According to rev-vdW-DF2, the AlClF2* → AlClF* + F* step on Al-terminated D0₂₃-ZrAl3(110) (remark: this method puts whole depositions too far uphill) has a reaction energy with each species adsorbed separately of 0.26 eV.
According to optB88-vdW//rev-vdW-DF2, SiClOC(CH3)(CHC(CH3)(O))(a) → SiOC(CH3)(CHC(CH3)(O))(a) + Cl(a) over ScSi(010) (Sc/Si-terminated, axes c < a < b) (remark: not checked against measurements) has a reaction energy with each species adsorbed separately of -0.86 eV.
At the r²SCAN+rVV10//rev-vdW-DF2 level, AlHF(ads) → AlF(ads) + H(ads) on RuAl(110) with mixed Al/Ru termination (remark: this method puts whole depositions too far uphill; the slab's lower magnetic state isn't used) shows a reaction energy with each species adsorbed separately of 0.07 eV.
According to RPBE//rev-vdW-DF2, the decomposition of surface-bound C2H6 to 2 surface-bound CH3 fragments on the W(110) facet (remark: not checked against measurements) has a reaction energy with each species adsorbed separately of -0.48 eV.
According to r²SCAN+rVV10//rev-vdW-DF2, SiClF3_ads → SiClF2_ads + F_ads on silicon-terminated Mo5Si3(110) (remark: not checked against measurements) has a reaction energy with each species adsorbed separately of -0.48 eV.
At the HSE06-D3(BJ)//r²SCAN+rVV10 level, the etch step (*Ge)2GeH2 → the surface without it + GeH2(g) (GeH2 leaving; once the site has reacted with 1 H2) on slab of Ge(111) whose top-layer atoms are each capped with one H (lateral cell size: 1.25 nm²) (remark: r2SCAN+rVV10 missed its lab check on desorption; includes the relief of any strain from the step before) shows a ΔE_rxn (to separated products) of 3.63 eV.
According to r²SCAN+rVV10, the ligand transfer Cl* + CH3COOH → CH3COO* + HCl, which hands CH3COO to a top Cu atom (originally bonded to 3 Cl) on (110) facet of CuCl (in-plane supercell area: 1.60 nm2) (remark: not checked against measurements; the ligand ends on another atom; the product has a lower form; the whole slab distorted, so it may not be the real surface) has an energy of the separated products relative to the separated reactants of 0.84 eV.
At the RPBE//rev-vdW-DF2 level, the reaction Al(N(CH3)2)I* → Al(N(CH3)2)* + I* on Al/Cu-terminated θ-CuAl2(101) (remark: this method puts whole depositions too far uphill) shows a reaction energy with each species adsorbed separately of 0.05 eV.
At the RPBE//rev-vdW-DF2 level, the surface reaction RhCl(CO)2_ads → Rh(CO)2_ads + Cl_ads on single-crystal Rh(100) (remark: this method puts whole depositions too far uphill) shows a reaction energy with each species adsorbed separately of -0.42 eV.
At the r²SCAN+rVV10//rev-vdW-DF2 level, Ti(CH3)(ads) → Ti(CH2)(ads) + H(ads) on Ti5Si3(0001) with mixed Si/Ti termination (remark: this method puts whole depositions too far uphill; run without spin, with rev-vdW-DF2's change with spin added; the program warned about an electronic state) shows a reaction energy with each species adsorbed separately of -0.97 eV.
At the HSE06-D3(BJ)//r²SCAN+rVV10 level, the etch step CCl4(g) → CCl3 (near the surface, with no covalent bond to it) + Cl (on 1 Si), with the surface's N-Si and N-Si parted (CCl4 breaking its C-Cl bond) on bare β-Si3N4(10-10) (1.32 nm² cell) (remark: not checked against measurements; a lower product lies off this path; its electronic state is in doubt) shows a product energy relative to the separated reactants of -2.02 eV.
According to r²SCAN+rVV10//rev-vdW-DF2, the step HCOOH* + Cl* → HCOO* + HCl* on Mo(321) with a preadsorbed Cl coverage of 7.2 nm⁻² (periodic surface cell of 1.11 square nanometres) (remark: not checked against measurements; the layer rearranges into a higher form than its reference, and a lower one may exist) has a reaction energy with each species adsorbed separately of 1.50 eV.
According to r²SCAN on r²SCAN+rVV10 geometries, the reaction Se-Se + H2 → Se-H + H-Se of one molecule with one Se-Se bond in amorphous GeSe2 (at one 2.41 Å bond picked for a low transition state, with the attacked Se bonded to 1 Ge and 1 Se, and the leaving Se to 1 Se and 1 Ge at an angle of 96° to the bond) (remark: the same calculation in r2SCAN+rVV10 missed its lab check on reaction energies; a learned potential made the glass; other bonds change too) has a product-state energy with the free molecule plus empty glass as the zero of energy (negative = more stable) of 0.05 eV.
At the r²SCAN+rVV10//rev-vdW-DF2 level, the reaction NO* → N* + O* on Si-terminated HfSi(210) (axes b < c < a) (remark: not checked against measurements) shows a reaction energy with each species adsorbed separately of -3.32 eV.
At the RPBE//r²SCAN+rVV10 level, the etch step (*Ge)(*Si)SiF2 + F(g) → (*Ge)SiF3 + *Si• (F• breaking the Si-Si back bond; once the site has reacted with 1 F2; Ge in place of one of the site's Si neighbours) on silicon (100)-(2×1) with a single fluorine on each dimer atom (in-plane supercell area: 1.18 nm2) (remark: not checked against measurements; the path was followed in a higher electronic state) shows a reaction energy relative to the separated reactants of -3.78 eV.
At the ωB97M-V//r²SCAN+rVV10 level, the ligand transfer F* + BCl3 → Cl* + BFCl2, which hands Cl to a top Al atom (originally bonded to 5 F; already with 1 Cl in place of as many F) on 5-fold site of α-AlF3(01-12) (in-plane supercell area: 1.92 nm2) (remark: not checked against measurements; other bonds change too; the ligand ends on another atom) shows an energy of the separated products relative to the separated reactants of -0.31 eV.
According to r²SCAN+rVV10//rev-vdW-DF2, the reaction Pt(MeCp)(CH3)3* → Pt(MeCp)(CH3)2* + CH3* on Pt(111) (remark: this method puts whole depositions too far uphill; an adsorbate's ring lies on the surface, and has nearly left its metal) has a reaction energy with each species adsorbed separately of -2.41 eV.
At the r²SCAN+rVV10//rev-vdW-DF2 level, AlH(CH3)2* → AlH(CH3)* + CH3* on Al-terminated Al3Ta(110) with 17.2 preadsorbed Al atoms/nm² (periodic surface cell of 1.4 square nanometres) (remark: this method puts whole depositions too far uphill; the surface itself rearranges) shows a reaction energy with each species adsorbed separately of 0.32 eV.
According to rev-vdW-DF2, the elementary step CH3CH2OH* → CH2CH2OH* + H* on O-covered Ru(0001) with 9.8 preadsorbed O atoms per nm² (periodic surface cell of 1.02 square nanometres) (remark: not checked against measurements) has a reaction energy with each species adsorbed separately of 0.64 eV.
According to rev-vdW-DF2 on r²SCAN+rVV10 geometries, the reaction Hf-O + H2S → Hf-SH + H-O of one molecule with one Hf-O bond in amorphous HfSiO4 (at one 2.07 Å bond picked as typical, with the attacked Hf bonded to 6 O, and the leaving O to 1 Si and 2 Hf at angles of 100° and 141° to the bond) (remark: the same calculation in r2SCAN+rVV10 missed its lab check on reaction energies; a learned potential made the glass; other bonds change too; the search is unsure in glasses with a metal; the attacked bond doesn't fully break) has a product-state energy with the free molecule plus empty glass as the zero of energy (negative = more stable) of 0.93 eV.
According to r²SCAN+rVV10, the reaction Ta-N + H2S → Ta-SH + H-N of one molecule with one Ta-N bond in Ta3N5 (amorphous) (local geometry of one site picked for a low-energy final state: 1.94 Å bond from the attacked Ta (5 N ligands) to the leaving N (bound to 3 Ta, angles to the bond 100° and 102°)) (remark: this method missed its lab check on reaction energies; a learned potential made the glass; other bonds change too; the search is unsure in glasses with a metal; the molecule falls apart with no barrier; the attacked bond doesn't fully break) has a product-state energy with the free molecule plus empty glass as the zero of energy (negative = more stable) of -0.40 eV.
According to RPBE//rev-vdW-DF2, the reaction SiHCl3* → SiHCl2* + Cl* on Co/Si-terminated CoSi(100) precovered with 4.3 PF3 per nm² (1.17 nm² cell) (remark: not checked against measurements; an adsorbed state may be short-lived) has a reaction energy with each species adsorbed separately of 0.46 eV.
At the RPBE//rev-vdW-DF2 level, the reaction IrCp(CO)* → Ir(Cp)* + CO* on Ir(100) (remark: this method puts whole depositions too far uphill; an adsorbate's ring lies on the surface, and has nearly left its metal) shows a reaction energy with each species adsorbed separately of -0.95 eV.
According to r²SCAN+rVV10//rev-vdW-DF2, the reaction Al(C2H5)2(acac)* → Al(C2H5)(acac)* + C2H5* on Al-terminated Ni2Al3(10-11) (acac: acetylacetonate) (remark: this method puts whole depositions too far uphill) has a reaction energy with each species adsorbed separately of -0.41 eV.